Calculated properties

formula	functional	VBO (MgAl2O4 − Si) [eV]	CBO (MgAl2O4 − Si) [eV]
cubic MgAl2O4(110)/cubic Si(110) heterojunction	r2SCAN+rVV10 with HSE06 band edges	-4.33	1.83